Formula	Symmetry	Case	Functional	Remark	ΔE_sub [eV]
WPO5	C2/c	S substituting for O (site 1 of 3), 1 in 20	r2SCAN+D3(BJ)-ATM	-	3.05
GaBiTe2	R-3m	point defect S_Te, site fraction 1/14	HSE06 hybrid DFT	doubtful	0.09
Cd5Zn3S7Se	P3m1	I substituting for S (site 5 of 7), 1 in 21	DFT (PBEsol)	-	1.38
TiSn3S4Se4	Pm	point defect Sb_Sn (site 3 of 3), site fraction 1/6	vdW-DF2	doubtful: it includes the strain energy of another functional's geometry	0.59
Tl2Au4S3	Pmmn	point defect Pb_Au (site 2 of 2), site fraction 1/16	DFT-LDA	doubtful: it includes the strain energy of another functional's geometry	0.67
chalcopyrite cadmium tin phosphide	-	point defect Pd_Sn, site fraction 1/8	MACE-MPA-0 (machine-learned potential)	-	0.77
LaPtAs	P6_3/mmc	point defect Pb_As, site fraction 1/12	HSE06 hybrid DFT	-	2.04
PdAgZn2	Fm-3m	Cu substituting for Pd, 1 in 8	PET-MAD-S 1.6 (machine-learned potential)	-	1.10